Relaxed structures from a DFT study of As on In's site at the In core of the 90° Shockley partial in InP (F-43m)

They can include metastable forms and reference structures, such as a clean host or a free molecule. Learned potentials proposed many of the starting structures, and made any amorphous part.

The defect in the dipole's cell (AsIn287P288), relaxed in r2SCAN:
576
Lattice="20.4103 -20.5032 0.021 22.9027 20.5032 -0.0398 0 0 16.707" pbc="T T T"
P 11.416 -10.66 0.02
P 21.136 -7.262 0.005
P 28.304 -7.275 0.006
In 23.545 -6.401 0.003
In 30.701 -6.437 0.027
In 8.967 -6.329 0.008
P 30.781 -3.869 0.013
P 37.692 -3.932 0
P 16.47 -3.83 -0.003
P 23.693 -3.839 0.001
In 18.918 -2.988 0.004
In 26.1 -2.963 -0.006
P 19.33 -0.451 0
P 36.877 2.937 -0.008
P 22.061 2.988 -0.005
P 14.92 3.094 -0.012
In 17.33 3.864 0.012
In 24.481 3.866 -0.009
P 17.417 6.414 0.011
P 24.597 6.422 -0.003
P 31.882 6.364 0.038
In 19.812 7.265 0.001
In 27.019 7.273 0.001
In 34.306 7.26 -0.008
P 12.646 9.779 -0.009
P 19.834 9.82 0.007
P 27.058 9.835 -0.006
In 15.039 10.619 0.036
In 22.231 10.688 -0.007
In 29.478 10.702 0.005
P 22.184 13.248 -0.015
P 29.456 13.267 -0.019
In 17.39 14.023 -0.002
In 24.59 14.107 -0.023
In 19.639 17.493 -0.033
P 3.555 -0.437 0.053
In 31.865 3.785 0.113
P 15.004 13.169 0.091
In 33.183 -3.09 0.291
In 14.347 0.635 0.338
P 33.929 -0.617 0.902
P 36.003 -0.63 1.742
As 11.858 0.55 1.681
P 12.727 -3.67 1.919
In 12.663 -6.258 2.028
P 30.049 -0.499 2.008
In 25.38 0.446 1.992
In 40.853 0.449 2.033
P 11.488 2.929 2.015
In 6.771 3.887 2.02
In 9.076 7.255 2.024
In 23.23 17.513 2.044
P 22.848 20.059 2.034
P 17.626 -17.506 2.085
In 20.039 -16.648 2.088
P 19.913 -14.093 2.089
P 27.088 -14.069 2.062
In 15.029 -13.26 2.095
In 22.32 -13.242 2.087
P 15.034 -10.68 2.091
P 22.285 -10.684 2.088
P 29.453 -10.702 2.077
In 31.857 -9.907 2.091
In 17.462 -9.819 2.093
In 24.684 -9.823 2.089
In 10.216 -9.747 2.111
P 31.844 -7.367 2.096
P 17.514 -7.252 2.1
P 24.72 -7.267 2.09
P 10.232 -7.159 2.097
In 19.942 -6.404 2.094
In 27.12 -6.428 2.088
P 27.226 -3.868 2.08
P 5.24 -3.804 2.1
P 20.095 -3.843 2.101
In 36.513 -3.143 2.103
In 22.519 -2.968 2.083
In 29.621 -3.042 2.097
In 7.667 -2.899 2.13
In 15.253 -2.931 2.066
P 15.827 -0.427 2.134
P 22.937 -0.427 2.057
In 4.844 0.431 2.099
In 18.223 0.431 2.1
P 4.405 2.973 2.06
P 18.488 2.982 2.095
P 25.705 2.993 2.064
In 35.543 3.725 2.078
In 28.16 3.828 2.074
In 20.887 3.853 2.086
In 13.809 3.951 2.09
P 35.506 6.322 2.066
P 20.999 6.41 2.09
P 28.243 6.396 2.082
P 13.835 6.477 2.096
In 30.676 7.248 2.13
In 16.244 7.258 2.103
In 23.401 7.282 2.086
P 16.244 9.804 2.12
P 23.438 9.841 2.083
P 30.708 9.831 2.093
In 18.635 10.66 2.096
In 25.849 10.704 2.081
P 18.586 13.213 2.095
P 25.82 13.266 2.069
In 20.972 14.086 2.075
In 28.238 14.139 2.073
P 20.841 16.643 2.055
In 34.224 -6.544 2.225
P 7.318 -0.357 2.192
P 33.032 2.885 2.251
P 34.164 -4.004 2.412
In 32.351 0.417 2.653
P 39.563 -0.437 4.048
In 28.827 0.429 4.04
In 37.084 0.428 3.989
P 13.856 -7.168 4.143
In 11.665 -2.827 4.103
P 3.566 -0.439 4.138
P 12.417 -0.37 4.051
P 26.442 -0.439 4.131
In 1.154 0.434 4.132
P 36.848 2.972 4.147
P 7.879 3.078 4.131
In 39.289 3.841 4.125
In 10.272 3.881 4.11
P 10.266 6.435 4.108
P 24.445 16.655 4.136
In 19.639 17.526 4.13
P 21.234 -17.518 4.173
In 23.636 -16.663 4.171
P 16.275 -14.102 4.175
P 23.508 -14.108 4.173
In 25.904 -13.256 4.165
In 18.696 -13.244 4.174
P 11.42 -10.672 4.189
P 18.675 -10.684 4.176
P 25.854 -10.703 4.173
In 28.253 -9.884 4.167
In 13.832 -9.754 4.167
In 21.089 -9.83 4.175
P 21.139 -7.27 4.177
P 28.249 -7.339 4.176
In 30.659 -6.597 4.19
In 16.308 -6.358 4.183
In 23.543 -6.401 4.174
In 9.04 -6.217 4.192
P 30.64 -4.072 4.169
P 37.703 -3.905 4.204
P 16.426 -3.793 4.191
P 23.684 -3.845 4.171
P 9.083 -3.61 4.196
In 3.948 -2.983 4.174
In 18.894 -2.965 4.182
In 26.089 -2.987 4.165
P 19.34 -0.429 4.219
In 21.775 0.438 4.17
P 29.355 2.949 4.184
P 14.948 2.989 4.157
P 22.081 2.989 4.167
In 17.33 3.846 4.191
In 24.5 3.858 4.156
P 17.415 6.401 4.192
P 24.615 6.421 4.166
P 31.879 6.356 4.241
In 34.309 7.244 4.161
In 12.646 7.286 4.184
In 19.809 7.257 4.181
In 27.035 7.286 4.166
P 12.638 9.824 4.18
P 19.831 9.812 4.181
P 27.083 9.855 4.164
In 15.048 10.61 4.216
In 22.227 10.683 4.172
In 29.505 10.743 4.173
P 22.179 13.24 4.163
P 29.517 13.325 4.156
In 17.393 14.042 4.19
In 24.582 14.1 4.154
In 14.79 0.423 4.286
In 31.849 3.777 4.332
P 15.026 13.15 4.267
In 8.418 0.562 4.359
In 32.925 -3.126 4.491
P 32.25 -0.636 5.13
In 10.858 0.582 5.748
P 30.17 -0.632 5.952
P 36.121 -0.501 6.135
In 40.822 0.434 6.136
P 15.052 -10.653 6.249
In 29.581 -3.127 6.242
In 25.351 0.46 6.247
P 4.384 2.981 6.249
P 11.437 3.044 6.196
In 6.761 3.88 6.244
In 28.126 3.857 6.246
In 9.071 7.255 6.207
P 25.805 13.246 6.241
In 20.974 14.097 6.248
In 28.22 14.109 6.236
P 20.835 16.656 6.223
In 23.225 17.525 6.22
P 22.853 20.075 6.172
P 17.599 -17.516 6.256
In 20.019 -16.66 6.257
P 19.901 -14.102 6.265
P 27.083 -14.073 6.266
In 22.31 -13.25 6.261
In 15.072 -13.219 6.264
P 22.276 -10.691 6.266
P 29.452 -10.696 6.256
In 31.851 -9.88 6.293
In 10.218 -9.762 6.278
In 17.478 -9.81 6.263
In 24.674 -9.829 6.257
P 24.705 -7.274 6.265
P 31.843 -7.339 6.303
P 10.234 -7.177 6.274
P 17.528 -7.25 6.257
In 27.108 -6.454 6.266
In 19.952 -6.401 6.264
In 12.675 -6.295 6.265
P 27.188 -3.898 6.265
P 5.203 -3.842 6.256
P 20.103 -3.845 6.259
P 12.75 -3.712 6.27
In 22.526 -2.973 6.262
In 36.506 -3.049 6.276
In 7.615 -2.918 6.254
In 15.254 -2.911 6.311
P 6.999 -0.429 6.279
P 22.942 -0.433 6.26
In 4.629 0.423 6.276
In 18.178 0.434 6.337
P 18.505 2.982 6.274
P 25.686 3.004 6.256
In 20.904 3.848 6.26
In 35.637 3.847 6.277
In 13.825 3.867 6.25
P 13.836 6.422 6.251
P 21.007 6.407 6.265
P 28.232 6.416 6.263
P 35.555 6.407 6.251
In 16.231 7.251 6.281
In 23.409 7.272 6.255
In 30.663 7.27 6.306
P 16.243 9.799 6.303
P 23.437 9.832 6.257
P 30.702 9.843 6.268
In 18.636 10.651 6.269
In 25.848 10.687 6.252
P 18.594 13.202 6.268
In 34.235 -6.532 6.37
P 33.216 2.942 6.432
P 34.19 -3.987 6.487
P 15.743 -0.389 6.471
In 33.843 0.466 6.822
P 10.526 -0.46 8.078
In 29.12 0.435 8.196
In 37.362 0.405 8.167
P 21.212 -17.52 8.349
In 23.609 -16.657 8.348
P 23.508 -14.097 8.35
In 25.892 -13.2 8.336
P 25.871 -10.651 8.346
In 13.844 -9.804 8.349
In 28.278 -9.827 8.34
P 13.899 -7.238 8.323
In 26.099 -2.963 8.349
In 11.272 -2.917 8.261
P 39.75 -0.45 8.274
P 26.631 -0.432 8.267
In 1.098 0.428 8.339
In 21.787 0.443 8.348
P 36.877 2.937 8.344
P 7.929 2.987 8.318
P 29.386 2.976 8.314
P 15.017 3.112 8.348
In 10.288 3.906 8.282
In 24.494 3.868 8.348
In 39.293 3.855 8.32
P 10.251 6.45 8.304
In 12.653 7.253 8.336
In 34.305 7.253 8.345
P 12.648 9.794 8.345
P 27.053 9.828 8.348
In 22.239 10.697 8.346
P 29.438 13.247 8.335
P 22.183 13.253 8.338
In 24.588 14.107 8.33
P 24.452 16.662 8.31
In 19.64 17.496 8.32
P 16.279 -14.089 8.357
In 18.701 -13.235 8.358
P 11.416 -10.668 8.372
P 18.673 -10.673 8.358
In 21.09 -9.821 8.356
P 21.135 -7.259 8.36
P 28.303 -7.27 8.355
In 8.95 -6.37 8.363
In 16.336 -6.396 8.356
In 23.545 -6.397 8.357
In 30.701 -6.433 8.379
P 30.781 -3.865 8.365
P 37.694 -3.927 8.353
P 8.85 -3.818 8.356
P 16.488 -3.843 8.357
P 23.691 -3.834 8.355
In 3.961 -2.979 8.351
In 18.932 -2.989 8.361
P 19.395 -0.459 8.376
P 3.518 -0.443 8.389
In 8.144 0.411 8.376
P 22.08 2.992 8.355
In 17.389 3.908 8.361
P 17.447 6.45 8.365
P 24.602 6.422 8.352
P 31.881 6.361 8.392
In 19.837 7.287 8.355
In 27.021 7.268 8.355
P 19.844 9.837 8.36
In 15.042 10.629 8.391
In 29.472 10.686 8.359
P 15.007 13.177 8.445
In 17.393 14.028 8.352
In 14.561 0.598 8.545
In 31.863 3.782 8.467
In 33.184 -3.088 8.643
P 33.932 -0.616 9.256
In 12.061 0.599 9.768
P 36.006 -0.627 10.095
P 12.758 -3.739 10.272
P 17.623 -17.505 10.44
In 20.036 -16.647 10.444
P 19.913 -14.092 10.443
P 27.075 -14.052 10.412
In 15.031 -13.266 10.449
In 22.321 -13.241 10.441
P 15.036 -10.687 10.446
P 22.286 -10.683 10.441
P 29.446 -10.673 10.431
In 31.857 -9.898 10.446
In 24.686 -9.823 10.442
P 24.72 -7.267 10.442
P 10.231 -7.181 10.449
In 27.122 -6.431 10.443
In 12.675 -6.311 10.376
P 27.226 -3.869 10.434
In 22.521 -2.967 10.443
In 15.276 -2.923 10.419
P 30.047 -0.499 10.363
P 22.941 -0.426 10.44
In 25.383 0.445 10.36
In 40.85 0.45 10.39
P 4.377 2.979 10.412
P 11.427 3.035 10.358
P 18.51 2.982 10.449
P 25.705 2.992 10.427
In 35.544 3.722 10.432
In 28.16 3.825 10.432
In 6.736 3.906 10.369
In 13.785 3.941 10.403
In 20.9 3.855 10.446
P 35.506 6.319 10.421
P 21.006 6.412 10.445
P 28.241 6.392 10.438
P 13.841 6.476 10.44
In 9.056 7.29 10.381
In 23.405 7.281 10.442
P 23.436 9.84 10.438
P 30.704 9.821 10.448
In 25.846 10.698 10.435
P 25.809 13.258 10.423
In 20.973 14.088 10.43
In 28.225 14.125 10.426
P 20.838 16.644 10.41
In 23.226 17.514 10.4
P 22.845 20.061 10.395
In 10.214 -9.764 10.466
In 17.463 -9.821 10.45
P 31.845 -7.36 10.45
P 17.516 -7.254 10.461
In 19.943 -6.402 10.453
P 5.214 -3.82 10.452
P 20.097 -3.841 10.465
In 36.515 -3.14 10.457
In 29.621 -3.042 10.451
In 7.638 -2.923 10.476
P 15.902 -0.435 10.491
In 4.739 0.43 10.464
In 18.273 0.425 10.471
In 30.675 7.241 10.486
In 16.245 7.265 10.451
P 16.246 9.81 10.473
In 18.636 10.664 10.45
P 18.586 13.216 10.45
In 34.225 -6.54 10.58
P 7.174 -0.393 10.564
P 33.031 2.884 10.605
P 34.166 -4 10.766
In 32.351 0.416 11.005
P 12.361 -0.463 12.102
In 37.085 0.429 12.346
In 11.641 -2.905 12.425
P 39.565 -0.436 12.407
In 28.829 0.428 12.398
In 10.248 3.95 12.439
P 21.228 -17.518 12.531
In 23.63 -16.661 12.534
P 16.275 -14.102 12.533
P 23.508 -14.106 12.531
In 25.903 -13.252 12.527
In 18.698 -13.245 12.531
P 11.42 -10.677 12.547
P 18.676 -10.685 12.533
P 25.854 -10.7 12.53
In 28.254 -9.884 12.534
In 13.835 -9.767 12.525
In 21.091 -9.832 12.531
P 21.14 -7.273 12.534
P 28.25 -7.339 12.535
P 13.86 -7.184 12.504
In 30.66 -6.597 12.546
In 16.307 -6.355 12.543
In 23.545 -6.405 12.53
In 9.029 -6.235 12.537
P 30.641 -4.072 12.524
P 23.686 -3.848 12.528
P 9.063 -3.631 12.532
In 3.941 -2.986 12.534
In 18.889 -2.959 12.543
In 26.091 -2.991 12.521
P 3.541 -0.443 12.534
P 26.446 -0.443 12.494
In 1.137 0.434 12.506
P 29.355 2.947 12.542
P 14.922 2.972 12.476
P 22.073 2.986 12.535
P 36.848 2.972 12.502
P 7.856 3.124 12.475
In 17.306 3.832 12.523
In 39.289 3.841 12.482
In 24.493 3.855 12.518
P 17.408 6.39 12.538
P 24.611 6.418 12.524
P 10.252 6.489 12.467
In 34.309 7.24 12.516
In 12.649 7.29 12.523
In 19.802 7.25 12.53
In 27.031 7.281 12.523
P 12.64 9.829 12.532
P 19.828 9.806 12.534
P 27.078 9.85 12.519
In 22.223 10.678 12.526
In 29.5 10.735 12.527
P 22.175 13.236 12.518
P 29.508 13.315 12.507
In 17.394 14.043 12.545
In 24.578 14.096 12.51
P 24.439 16.651 12.492
In 19.639 17.527 12.487
P 37.704 -3.903 12.559
P 16.422 -3.789 12.558
P 19.314 -0.423 12.627
In 14.708 0.401 12.57
In 21.757 0.436 12.553
In 8.327 0.6 12.636
P 31.878 6.353 12.598
In 15.05 10.613 12.569
P 15.027 13.153 12.622
In 31.849 3.774 12.688
In 32.927 -3.126 12.845
P 32.252 -0.636 13.483
In 10.832 0.56 13.795
P 30.174 -0.634 14.307
P 36.12 -0.502 14.49
In 40.82 0.434 14.5
P 11.415 3 14.471
P 22.85 20.073 14.547
P 17.601 -17.517 14.614
In 20.021 -16.661 14.618
P 19.902 -14.103 14.622
P 27.086 -14.066 14.629
In 22.312 -13.252 14.621
In 15.071 -13.217 14.622
P 22.277 -10.693 14.622
P 29.455 -10.704 14.625
P 15.051 -10.65 14.613
In 31.852 -9.885 14.648
In 10.215 -9.76 14.632
In 17.478 -9.809 14.618
In 24.676 -9.832 14.616
P 24.707 -7.278 14.621
P 10.229 -7.174 14.625
P 17.526 -7.249 14.615
In 27.109 -6.456 14.624
In 19.951 -6.402 14.619
In 12.668 -6.298 14.614
P 27.191 -3.901 14.621
P 5.215 -3.834 14.609
P 20.1 -3.846 14.617
P 12.734 -3.719 14.611
In 29.583 -3.128 14.597
In 36.505 -3.05 14.631
In 22.523 -2.979 14.618
In 7.628 -2.899 14.601
P 7.047 -0.409 14.644
P 22.939 -0.439 14.627
In 4.667 0.424 14.646
In 25.348 0.458 14.606
P 4.39 2.981 14.606
P 18.453 2.966 14.626
P 25.685 3.002 14.614
In 20.865 3.834 14.616
In 35.637 3.847 14.632
In 6.764 3.887 14.61
In 13.78 3.857 14.552
In 28.124 3.856 14.602
P 13.83 6.411 14.592
P 20.989 6.395 14.619
P 28.231 6.416 14.618
P 35.556 6.408 14.607
In 9.079 7.246 14.593
In 16.225 7.239 14.626
In 23.395 7.265 14.61
P 23.432 9.826 14.612
P 30.7 9.844 14.622
In 18.632 10.645 14.623
In 25.844 10.686 14.607
P 18.593 13.197 14.622
P 25.808 13.247 14.595
In 20.972 14.093 14.603
In 28.223 14.116 14.591
P 20.835 16.653 14.579
In 23.225 17.524 14.579
P 31.844 -7.343 14.658
In 34.235 -6.534 14.725
In 15.222 -2.897 14.662
In 18.027 0.426 14.701
In 30.662 7.27 14.661
P 16.24 9.789 14.655
P 34.19 -3.989 14.842
P 33.218 2.942 14.787
P 15.525 -0.348 14.858
In 33.842 0.465 15.177
P 10.775 -0.311 16.192
In 29.125 0.436 16.549
In 37.359 0.404 16.523
In 11.283 -2.803 16.569
P 39.744 -0.454 16.631
P 26.638 -0.434 16.618
In 10.321 3.806 16.609
P 21.224 -17.521 16.706
In 23.624 -16.661 16.709
P 16.279 -14.089 16.713
P 23.513 -14.1 16.708
In 18.701 -13.235 16.712
In 25.897 -13.205 16.701
P 18.673 -10.674 16.711
P 25.873 -10.655 16.706
In 13.84 -9.785 16.707
In 21.089 -9.823 16.71
In 28.28 -9.832 16.704
P 13.887 -7.213 16.687
In 16.329 -6.385 16.706
P 8.88 -3.768 16.706
In 3.976 -2.975 16.707
In 1.126 0.428 16.702
In 8.347 0.393 16.682
In 21.741 0.44 16.689
P 7.945 2.963 16.668
P 29.389 2.977 16.667
In 39.292 3.855 16.676
P 10.274 6.372 16.667
In 12.654 7.236 16.683
P 24.463 16.664 16.665
